{"compound": "NiAl₄Si", "space_group": "P4/mmm", "method": "LAK", "energy of formation [eV/atom]": -0.2}